Within HSE03, CsLiTeCl6 in P312 is found to have a computed band gap of 3.7 eV.
The (110) surface of Sr4Mg5La in P4/mmm (8.6 Å film) was studied in HSE06 hybrid DFT, where its computed band gap equals 0.0 eV.